NaMgAlH6 (P-31c, #163) by DFT-HSE06 => calculated minimum direct band gap 4.77 eV